First-principles data

Formula & Space group & System & Functional & Remark & Result \\
\hline
BaLi2 & P6/mmm & - & r2SCAN meta-GGA & - & volume 38.3 Å³ per atom \\
Ge$_{5}$SiN$_{8}$ & I$\bar{4}$, tetragonal & (001)-plane biaxial strain: -1.2% & DFT (PBEsol) & - & cell length a 6.688 Å; c lattice constant 6.805 Å; crystal density 5.491 g/cc; mean nearest-neighbour (NN) spacing 1.802 Å; distance from nitrogen to the closest atom in its first coordination shell 1.753 Å; longest N–neighbour distance in the first coordination sphere 1.856 Å \\
In$_{2}$TeSe & - & two-dimensional (2D) nanosheet, in-plane strain: -3%, biaxial & DFT-LDA & doubtful & electron affinity χ 4.33 eV \\
InNaO & P4/mmm, tetragonal & (001)-plane biaxial strain: -2.4% & DFT (PBEsol) & - & volume 15.8 Å³ per atom \\